Simulation summary

Task: estimate the r2SCAN+rVV10 result for HfBa$_{2}$Te$_{4}$ (No. 11).
Answer: splitting of the top two valence bands 0.04 eV

Q: What does r2SCAN+rVV10 give for ZrCs$_{2}$Se$_{3}$ (No. 63)?
A: The splitting of the top two valence bands is 0.09 eV.

Task: estimate the r2SCAN result for SrCaBiSbO6 (P222).
Answer: splitting of the top two valence bands 0.01 eV

Q: What does r2SCAN give for Hf2ZrPt4Sb4 (I-42m)?
A: The splitting of the top two valence bands is 0.01 eV.

Q: What does r2SCAN+rVV10 give for GaLaSe$_{3}$ (No. 12)?
A: The splitting of the top two valence bands is 0.09 eV.

Task: estimate the r2SCAN result for VBO4 (I-4).
Answer: splitting of the top two valence bands 0.00 eV

Q: What does r2SCAN give for Bi$_{2}$Mg$_{6}$AsN (No. 225)?
A: The splitting of the top two valence bands is 0.00 eV.

Q: What does r2SCAN+U give for Ni$_{3}$Ba$_{2}$O$_{8}$ (No. 12)?
A: The splitting of the top two valence bands is 0.17 eV.

Task: estimate the r2SCAN result for TbScS3 (Pnma).
Answer: splitting of the top two valence bands 0.09 eV

Task: estimate the r2SCAN+rVV10 result for Li$_{2}$CsBr$_{3}$ (No. 71).
Answer: splitting of the top two valence bands 0.45 eV

Task: estimate the r2SCAN result for Cd$_{2}$CaTeO$_{6}$ (No. 14).
Answer: splitting of the top two valence bands 0.00 eV

Task: estimate the r2SCAN result for ScYS$_{3}$ (No. 62).
Answer: splitting of the top two valence bands 0.10 eV

Q: What does r2SCAN+rVV10 give for C5H8N4O3 (P21)?
A: The splitting of the top two valence bands is 0.00 eV.

Q: What does r2SCAN give for SnNa$_{8}$P$_{4}$ (No. 227)?
A: The splitting of the top two valence bands is 0.00 eV.

Q: What does r2SCAN+rVV10 give for Zn$_{2}$SrCs$_{2}$S$_{4}$ (No. 12)?
A: The splitting of the top two valence bands is 0.09 eV.

Q: What does r2SCAN give for LaInO3 (P21/m)?
A: The splitting of the top two valence bands is 0.00 eV.

Task: estimate the r2SCAN result for CaRa$_{3}$F$_{8}$ (No. 139).
Answer: splitting of the top two valence bands 0.00 eV

Task: estimate the r2SCAN+rVV10 result for CsRb(SeH)2 (I4/m).
Answer: splitting of the top two valence bands 0.08 eV

Q: What does r2SCAN give for TaScMg$_{2}$O$_{6}$ (No. 146)?
A: The splitting of the top two valence bands is 0.00 eV.

Q: What does r2SCAN+rVV10 give for Ga$_{2}$PbBr$_{4}$ (No. 65)?
A: The splitting of the top two valence bands is 2.26 eV.

Q: What does r2SCAN+rVV10 give for C$_{20}$H$_{24}$Cl$_{2}$N$_{8}$Ru (No. 79)?
A: The splitting of the top two valence bands is 0.00 eV.

Task: estimate the r2SCAN+rVV10 result for TmRbGeTe$_{3}$ (No. 11).
Answer: splitting of the top two valence bands 0.00 eV

Q: What does r2SCAN+rVV10 give for alpha-thorium chloride?
A: The splitting of the top two valence bands is 0.25 eV.

Task: estimate the r2SCAN+rVV10 result for TaK$_{3}$S$_{4}$ (No. 62).
Answer: splitting of the top two valence bands 0.04 eV